SrY2S4 (P2/m) by DFT-HSE06 => cell volume per atom 27.0 Å³ per atom